DFT results

We ran SevenNet-l3i5 (machine-learned potential) on CuSnSb$_{2}$ [I$\bar{4}$2d] and found that its cell volume per atom is 29.9 Å^3/atom.

When Ba$_{2}$YBiO$_{2}$Te$_{3}$ [Cm] is calculated with MACE-MPA-0 (machine-learned potential), the polycrystalline shear modulus in the Voigt-Reuss-Hill approximation is 18.99 GPa, the polycrystalline Young's modulus (Hill) is 47.47 GPa, the Poisson's ratio (Voigt–Reuss–Hill average) is 0.250, the polycrystalline P-wave velocity is 3.077 km s⁻¹, the polycrystalline transverse sound velocity is 1.777 km s⁻¹ and the θ$_{D}$^el is 188.4 K.